Compound	Space group	Functional	Result
AgCu2MnS4	I-42m	r2SCAN	Ag-site Vzz 3.27 ×10²¹ V/m²; EFG asymmetry (Ag) 0.00; Cu-site Vzz -0.78 ×10²¹ V/m²; EFG asymmetry (Cu) 0.00; magnitude of CQ(Cu) 4.13 MHz; frequency of the uppermost Cu NQR line 2.06 MHz
CuTiSn2S5	Cmc21	r²SCAN+rVV10	Cu-site Vzz -4.02 ×10²¹ V/m²; EFG asymmetry (Cu) 0.83; magnitude of CQ(Cu) 21.4 MHz; frequency of the uppermost Cu NQR line 11.8 MHz; Ti-site Vzz 1.85 ×10²¹ V/m²; EFG asymmetry (Ti) 0.83